With RPBE, we obtain for cobalt metal (P6$_3$/mmc) (under (10$\bar{1}$0)[0001] shear, all other stress components relaxed) (remark: the same calculation in PBEsol missed its lab check) an ideal shear strength (ISS) taken as the first peak in true stress of 5.80 GPa.

With RPBE, we obtain for Ge3N4 (P63/m) (β-Si3N4-type structure, in shear on (01-10) along [0001], other stresses relaxed) (remark: the same calculation in r2SCAN missed its lab check) an ideal shear strength (ISS) taken as the first peak in true stress of 11.2 GPa.

Calculations on tungsten monocarbide (P$\bar{6}$m2) (WC-type phase, hydrostatic tensile preload held at 2 GPa, fully relaxed shear on the (0001) plane in the [1$\bar{1}$00] direction, stress and strain zeroed after preloading) with r2SCAN (remark: not checked against measurements) yield an ideal shear strength (ISS) taken as the first peak in true stress of 35.7 GPa and an engineering shear strain at peak shear stress of 15.5 %.

Calculations on germanium(II) telluride (R3m) (polar rhombohedral structure, shear on the (01$\bar{1}$$\bar{1}$) plane along [10$\bar{1}$1], other stress components relaxed) with RPBE (remark: the same calculation in r2SCAN missed its lab check; the functionals may not fail in the same way; the crystal gives way abruptly) yield an ideal shear strength (ISS) taken as the first peak in true stress of 0.72 GPa.

With RPBE, we obtain for boron nitride (P6$_3$mc) (wurtzite, (0001)[1$\bar{1}$00] shear, all other stress components relaxed) (remark: the same calculation in r2SCAN missed its lab check; in r2SCAN an instability sets in before the peak) an ideal shear strength (ISS) taken as the first peak in true stress of 67.5 GPa.

With HSE06 on r²SCAN geometries, we obtain for an ordered alloy with Sb on 1 of 4 As sites in gallium monoarsenide (F$\bar{4}$3m) (electrically neutral P$\bar{4}$3m cell of Ga$_4$As$_3$Sb, shear loading along [11$\bar{2}$] on (111), fully relaxed apart from the imposed shear) (remark: not checked against measurements; a rough estimate, from a coarse k-mesh; earlier instabilities weren't tested) a theoretical shear strength estimated at the r2SCAN peak-stress strain of 6.03 GPa.

Calculations on HfO2 (Pca21) (polar orthorhombic structure, axes b < c < a, in shear on (110) along [001], other stresses relaxed) with PBEsol (remark: the same calculation in r2SCAN missed its lab check; the functionals may not fail in the same way) yield an ideal shear strength (ISS) taken as the first peak in true stress of 7.54 GPa.

Calculations on iridium monosilicide (Pnma) (MnP-type, b < a < c, (101)[010] shear, all other stress components relaxed) with r2SCAN (remark: this method missed its lab check; in r2SCAN an instability sets in before the peak) yield an ideal shear strength (ISS) taken as the first peak in true stress of 11.3 GPa and a theoretical shear strength normalised by the shear modulus of 0.098.

With RPBE, we obtain for platinum dialuminide (Fm$\bar{3}$m) (C1 fluorite lattice, fully relaxed shear along [110] on the (001) plane) (remark: the same calculation in r2SCAN missed its lab check; in r2SCAN an instability sets in before the peak; the crystal gives way abruptly) an ideal shear strength (ISS) taken as the first peak in true stress of 10.6 GPa.

Calculations on dititanium nitride (P4$_2$/mnm) (anti-rutile-type structure, in shear on (010) along [001], other stresses relaxed) with r2SCAN (remark: this method missed its lab check) yield an ideal shear strength (ISS) taken as the first peak in true stress of 21.9 GPa and a theoretical shear strength normalised by the shear modulus of 0.143.